Simulation summary

Calculations on KCr2Cl5 (space group P4/mmm) with GGA-PBE yield a D_calc of 2.01 g/cm^3 and an E_coh of 3.27 eV atom⁻¹.